Task: estimate the harmonic transition-state theory on r2SCAN+rVV10//rev-vdW-DF2 result for the reaction chd* → cyclo[CH2CHCHCHCHCH]* + H* on Ru(0001) precovered with 3.1 Me-amd per nm² (1.59 nm² cell, Me-amd: N,N'-dimethylacetamidinate, chd: 1,3-cyclohexadiene) (remark: the same calculation in rev-vdW-DF2 missed its lab check on clean surfaces' barriers; any barrier to entering the layer is left out; may be too fast, as any rise to the separated fragments isn't counted).
Answer: log10 of the reactive sticking probability at 300 °C, assuming no blocking by the layer -2.5

Q: What does harmonic transition-state theory on optB88-vdW//rev-vdW-DF2 give for bond scission in Mo(C6H6)2* to give Mo(C6H6)* and C6H6* on Mo(321) with a pre-existing NH adlayer of density 10.8 nm⁻² (1.67 nm² surface supercell) (remark: the same calculation in rev-vdW-DF2 missed its lab check on clean surfaces' barriers; a lower path may have been missed; may be too fast, as any rise to the separated fragments isn't counted)?
A: The log10 of the reactive sticking probability at 300 °C, assuming no blocking by the layer is -7.2.

Task: estimate the harmonic transition-state theory on optB88-vdW//rev-vdW-DF2 result for the reaction Rh(EtCp)(cod)* → Rh(cyclo[CH2CH2CHCHCH2CHCHCH])(EtCp)* + H* on Rh(111) precovered with 10.2 H per nm² (1.57 nm² cell, cod: 1,5-cyclooctadiene) (remark: the same calculation in rev-vdW-DF2 missed its lab check on clean surfaces' barriers; any barrier to entering the layer is left out; may be too fast, as any rise to the separated fragments isn't counted).
Answer: log10 of the reactive sticking probability at 300 °C, assuming no blocking by the layer 0.0

Q: What does harmonic transition-state theory on optB88-vdW//rev-vdW-DF2 give for bond scission in (CH3)2NNH2* to give N(CH3)2* and NH2* on Ir(111) with a pre-existing CH2CHCH2 adlayer of density 2.9 nm⁻² (1.03 nm² surface supercell) (remark: the same calculation in rev-vdW-DF2 missed its lab check on clean surfaces' barriers; the layer rearranges into a higher form than its reference, and a lower one may exist; any barrier to entering the layer is left out; may be too fast, as any rise to the separated fragments isn't counted)?
A: The log10 of the reactive sticking probability at 300 °C, assuming no blocking by the layer is 0.0.